Q: What does r²SCAN-D4//ωB97X-D3(BJ) give for the gas-phase dissociative ionization e⁻ + SiH2(OH)2 → SiH2(OH) + OH⁺ + 2 e⁻ (remark: not checked against measurements)?
A: The thermodynamic energy threshold E_thr at 0 K is 18.34 eV.

Task: estimate the rev-vdW-DF2 result for CN* on Cu(111).
Answer: minimum adsorbate–surface C–Cu distance 2.05 Å and r(C–N) within the adsorbate 1.18 Å

Task: estimate the r²SCAN on r²SCAN+rVV10 geometries result for a surface Co atom (bonded to 9 Co, and to 2 C of the adsorbate; 0.1 Å above the adsorbate-free surface's top heavy atom; one of 2 alike) beside intact adsorbed pyrrole on bare Co(0001) (coverage 1.19 per nm²).
Answer: ground-state Bader charge of Co 0.06 e, Bader charge on core-ionised Co, counting the hole's positive charge -0.02 e, ground-state μ_spin(Co) 1.46 μB and spin moment on the cobalt atom in the core-hole final state 0.34 μB

Q: What does r²SCAN+rVV10 give for wurtzite AlN with Zn on 8.33% of the cation sites and Zr on 8.33% of the cation sites ((0001) film at -3% biaxial strain, one quasi-random Al40Zn4Zr4N48 cell, single domain)?
A: The clamped-ion piezoelectric coefficient e33 is -0.70 C/m2, the ion-relaxation contribution to e33 is 1.93 C/m2 and the C33 (clamped-ion) is 497 GPa.

Task: estimate the binary-encounter-Bethe (BEB) theory on Hartree-Fock orbitals with an ωB97M-V threshold result for gaseous SnHI3 (name: hydridotriiodotin) (remark: not checked against measurements).
Answer: Maxwellian EII rate coefficient at kT_e = 2 eV 8.8e-16 m³/s, Maxwellian EII rate coefficient at kT_e = 3 eV 6.7e-15 m³/s, Maxwellian EII rate coefficient at kT_e = 5 eV 3.9e-14 m³/s and Maxwellian EII rate coefficient at kT_e = 10 eV 1.7e-13 m³/s

Task: estimate the CCSD(T)//ωB97X-D3(BJ) result for ZrCl4 + SiH3 → ZrCl3 + SiH3Cl (abstraction, gas phase) (remark: the same calculation in ωB97M-V missed its lab check on activation energies; the saddle lies below the separated products; its basis overbinds saddles with such heavy atoms, so the barrier is probably too low).
Answer: Δ‡H at 298 K (doublet PES, referenced to separated reactants) 22.1 kJ/mol

Q: What does r²SCAN+rVV10 give for the band of the twist of CH2 bonded to C and N (3 modes per cell) at the reacting site after the step N-H* + Hf(NEtMe)4 → N-Hf(NEtMe)3* + HNEtMe on β-phase Si3N4 (0001) surface with areal densities of 6.0 NH2/nm² and 6.0 NH/nm² (1.5 nm² cell) (remark: the product may have lower forms)?
A: The contribution of the assigned motion to the band is 66 %.

Task: estimate the r²SCAN result for an In atom (bonded to 5 O; 3.09 Å from the defect) at interstitial H (charge -1; as a hydroxyl; nearest metals Zn at 2.3 Å, In at 2.6 Å, In at 2.8 Å, Zn at 2.9 Å and In at 2.9 Å) in amorphous In-Ga-Zn oxide (In:Ga:Zn = 5:1:6) (remark: such values missed their lab check, which had only other elements; a learned potential made the glass; it may ionize in a larger cell; metals trap two of the electrons, and in HSE06 such forms are almost never as stable as charge +1; the sign means little, as η is near 1).
Answer: indium-115 quadrupolar coupling C_Q 252 MHz and EFG tensor asymmetry 0.97

Task: estimate the RPBE//r²SCAN+rVV10 result for the ligand transfer F* + AlCl(CH3)2 → CH3* + AlFCl(CH3), which hands CH3 to a top Hf atom (originally bonded to 5 F and 3 O; already with 1 CH3 in place of as many F) on fluorinated (-111) facet of m-HfO2 carrying 18.3 F per square nanometre (1.31 nm² cell) (remark: r2SCAN+rVV10 missed its lab check on barriers; a higher saddle may lie on the way; a lower path may exist; a surface atom is also pulled from its site; the barrier may be largely the molecule's release from another site; the starting surface has a lower form; the surface is metastable, as it has a lower form; this method's largest rise lies between other states).
Answer: forward activation barrier starting from the adsorbed reactant 0.10 eV, TS energy relative to separated reactants 0.07 eV and reverse reaction barrier with the products still adsorbed 1.08 eV

Q: What does LDA + Kubo-Greenwood on PBEsol geometries give for Mo randomly substituted for Si in MoSi2 (I4/mmm, No. 139) (3.2 per 100 lattice sites, or 5% of the Si sites, atoms at rest, averaged over directions) (remark: not checked against measurements; the true value may be far higher, owing to localization; the host has few or slow carriers, so it may be off severalfold; run without spin, though such a defect may be magnetic)?
A: The ρ_0 is 379 micro-ohm cm and the ρ_res/c (c = defect concentration) is 120 μΩ cm per % of sites.

Q: What does harmonic transition-state theory on RPBE//rev-vdW-DF2 give for the surface dissociation step CH3CH(CH3)CH3* + * → CH3C(CH3)CH3* + H* on N/Ti-terminated TiN(100)?
A: The base-10 logarithm of the per-site reverse rate constant in s⁻¹ at 300 °C and unit coverages is 7.0 and the log10 γ at 300 °C, γ = reaction probability per gas-surface collision is -22.8.

Q: What does r²SCAN give for a free-standing 0.73 nm thick (111) film of Mo (Im-3m) (8 atomic layers) (remark: this method missed its lab check on elements' work functions)?
A: The work function is 4.09 eV.

Q: What does detailed balance with unit sticking on RPBE//rev-vdW-DF2 give for AlBr2I adsorbate on Al3Ti(110), Al-terminated (remark: the same calculation in rev-vdW-DF2 missed its lab check on binding energies)?
A: The log10 of the desorption rate constant in s⁻¹ at 200 °C is 4.3, the log10 of the desorption rate constant in s⁻¹ at 300 °C is 6.5 and the log10 of the desorption rate constant in s⁻¹ at 400 °C is 8.0.

Task: estimate the r²SCAN result for a C interstitial defect in wurtzite AlN (P63mc, No. 186) (net spin 2 μB at charge 0 and 1 μB at charge -1, in a metastable form at charge 0) (remark: the spin is unsure; this method missed its lab check).
Answer: (0/-1) level relative to the valence band maximum 3.08 eV and (0/-1) level's depth below the conduction band minimum 1.83 eV

Task: estimate the harmonic transition-state theory on rev-vdW-DF2 result for CH3CHO* → CH3CO* + H* on Ru(0001) (remark: this method missed its lab check on barriers).
Answer: log10 of the forward rate constant in s⁻¹ at 200 °C 13.0, log10 of the forward rate constant in s⁻¹ at 300 °C 13.1, log10 of the forward rate constant in s⁻¹ at 400 °C 13.1, base-10 logarithm of the per-site reverse rate constant in s⁻¹ at 300 °C and unit coverages 6.1 and log10 γ at 300 °C, γ = reaction probability per gas-surface collision 0.0

Q: What does r²SCAN+rVV10 give for the reaction O-H* + NbCl5 → O-NbCl4* + HCl (first ligand exchange) on α-cristobalite SiO2(101) at a hydroxyl coverage of 4.9 nm⁻² (one OH per silanol Si) (1.63 nm² cell) (remark: this method missed its lab check on barriers)?
A: The E(TS) − E(adsorbed reactants) is 0.54 eV, the E_TS relative to the separated reactants is -0.54 eV, the reverse barrier (from an intermediate) is 0.51 eV and the maximum rise in energy from any state to a later one on the full reaction and desorption profile is 0.59 eV.

Task: estimate the transition-state theory with Eckart tunneling on PW6B95-D3(BJ)//ωB97X-D3(BJ) result for the reaction of SiH2I2 with Si2H6 to form SiH3SiH2I and SiH3I in the gas phase (remark: not checked against measurements).
Answer: decadic logarithm of the reaction rate constant in cm³ per molecule per second at 100 °C in the high-pressure limit -41.9, decadic logarithm of the reaction rate constant in cm³ per molecule per second at 200 °C in the high-pressure limit -36.1, decadic logarithm of the reaction rate constant in cm³ per molecule per second at 300 °C in the high-pressure limit -32.2 and decadic logarithm of the reaction rate constant in cm³ per molecule per second at 400 °C in the high-pressure limit -29.5

Q: What does r²SCAN ΔSCF on r²SCAN+rVV10 geometries give for a C atom (bonded to 3 H and C; one of 8 alike) of intact adsorbed Ti(OiPr)4 on bare (0001) surface of α-Al2O3 (coverage 0.73 per nm²) (remark: its lab check passed, but had no case like this)?
A: The C 1s binding energy (referenced to the vacuum level of the adsorbate-free surface, calibrated to one measured line) is 289.95 eV.

Q: What does r²SCAN+rVV10 give for a short-circuited Re(0001)/wurtzite GaN(0001)/Re(0001) capacitor (8 cation planes thick, hcp Re strained to fit the film, abrupt single-domain model) (remark: not checked against measurements)?
A: The P_z(film center)/P_z(bulk) is 102 %.

Q: What does r²SCAN give for an In atom (neighbours O at 2.08, 2.12, 2.15, 2.18 and 2.33 Å; nearest metal Zn at 3.05 Å) in a-InGaZnO (In:Ga:Zn = 10:1:1) (defect-free, quenched sample 1) (remark: not checked against measurements; a learned potential made the glass)?
A: The ΔE_B(In 1s, initial state) with respect to the pristine-film In average is 0.33 eV.

Q: What does ωB97M-V//ωB97X-D3(BJ) give for the gas-phase dissociative ionization e⁻ + Rh(O)H2 → RhH2 + O⁺ + 2 e⁻ (remark: not checked against measurements)?
A: The thermodynamic energy threshold E_thr at 0 K is 16.99 eV.

Q: What does scalar-relativistic MP2 give for an isolated pair of neutral Li and Hf atoms (lowest electronic state found, relative to the separate atoms) (remark: not checked against measurements)?
A: The pair interaction energy at an interatomic distance of 0.4 Å is 677.3 eV, the pair interaction energy at an interatomic distance of 0.45 Å is 485.3 eV, the pair interaction energy at an interatomic distance of 0.5 Å is 354.1 eV and the pair interaction energy at an interatomic distance of 0.6 Å is 199.4 eV.

Task: estimate the LAK on r²SCAN geometries result for an In atom (bonded to 6 O at 2.09 to 2.41 Å) in InGaZnO4 in a low-density amorphous state at 4.75 g/cm³ (defect-free, quenched sample 6) (remark: such values missed their lab check, which had only other elements; a learned potential made the glass).
Answer: indium-115 quadrupolar coupling C_Q 239 MHz

Task: estimate the ωB97M-V result for the gas-phase reaction GeH3Br → GeH2 + HBr.
Answer: imaginary frequency of the transition state (absolute value) 789 cm-1, R_TS(Ge-H) for bond breaking 1.716 Å, R_TS(Ge-Br) for bond breaking 2.723 Å and r‡(Br···H), forming 1.662 Å

Q: What does r²SCAN-D4//ωB97X-D3(BJ) give for the gas-phase ligand exchange MoF6 + SiH(CH3)3 → MoHF5 + SiF(CH3)3 (remark: not checked against measurements)?
A: The enthalpy change of the reaction at 298 K is -15.6 kJ/mol.

Q: What does PBEsol ΔSCF on HSE06 geometries give for an N atom (bonded to 4 Si at 1.80 to 2.03 Å; 2.0 Å from the defect's centre; 5.5 Å into the amorphous Si3N4 from the interface) at a Si dangling bond (backed by three N) (charge +1; 6.4 Å into the amorphous Si3N4 from the interface) in a stack of model 2 of the SiO2/Si3N4 interface (remark: atoms' shifts narrowly missed their lab check; one small model of the interface)?
A: The XPS binding-energy shift of N 1s from the same atom's defect-free value is 1.55 eV, the initial-state component of the N 1s CLS vs. the same atom in the defect-free cell is 1.75 eV and the final-state term of ΔE_B(N 1s) relative to the same atom in the defect-free model is -0.20 eV.

Task: estimate the ωB97M-V//ωB97X-D3(BJ) result for gaseous Nb(NEt2)3 (name: tris(diethylamido)niobium) (remark: the singlet is spin-contaminated, so the true gap may differ much).
Answer: singlet–triplet electronic energy gap (E_S − E_T) 0.22 eV

Q: What does PBE0-D3(BJ)/SMD//B3LYP-D4 give for the aqueous cleavage of the B-O bond of [B(OH)3-OSiH3]⁻ (a cluster model of borosilicate glass) by acid hydrolysis with H3O⁺ (3 further explicit waters, etchant at 1 mol/L, dissociative path) (remark: this method missed its lab check)?
A: The Gibbs energy of activation at 25 °C taken as the largest increase from the reactants or any preceding minimum is 36.9 kJ/mol and the common logarithm of the transition-state theory (TST) rate per bond per second in 1 molar etchant at 25 °C is 6.3.

Task: estimate the HSE06 (partly with r²SCAN force constants) + T-matrix and Boltzmann transport result for a Nb atom occupying a Ga lattice site in monoclinic Ga2O3 (octahedral Ga site, charge +2, no free-carrier scattering, 1e20 defects/cm³, averaged over directions) (remark: the same calculation in r2SCAN missed its lab check on dopants that give free carriers; the defect's scattering is probably a little low).
Answer: phonon heat conductivity at a temperature of 200 K 20.4 W m-1 K-1, phonon heat conductivity at a temperature of 400 K 10.1 W m-1 K-1 and phonon heat conductivity at a temperature of 600 K 6.90 W m-1 K-1

Task: estimate the r²SCAN-D4//ωB97X-D3(BJ) result for the gas-phase dissociative electron attachment e⁻ + GeCl2(OiPr) → GeCl(OiPr) + Cl⁻ (remark: not checked against measurements).
Answer: thermodynamic energy threshold E_thr at 0 K -1.50 eV

Task: estimate the r²SCAN result for an In atom (bonded to 6 O; 3.95 Å from the defect) at interstitial H (charge +1; as a hydroxyl; nearest metals In at 2.6 Å, In at 2.6 Å, In at 2.7 Å, Ga at 2.8 Å and In at 3.0 Å) in a-InGaZnO (In:Ga:Zn = 4:2:3) (remark: not checked against measurements; a learned potential made the glass; without the cell's charged background, about 0.2 eV higher per unit of positive charge; with the core hole its sign may differ).
Answer: ΔE_B(In 1s, initial state) with respect to the pristine-film In average -0.43 eV and initial-state In 1s core-level shift (CLS) from the same atom's binding energy in the pristine structure 0.11 eV

Task: estimate the ωB97X-D3(BJ) result for SiH2Cl2 + CH3 → SiHCl2 + CH4 (abstraction, gas phase).
Answer: new C–H bond length in the second product 1.10 Å, C-H Mayer BO (bond formed, product 2) 1.00 and Hirshfeld atomic charge of C in the second reaction product -0.17 e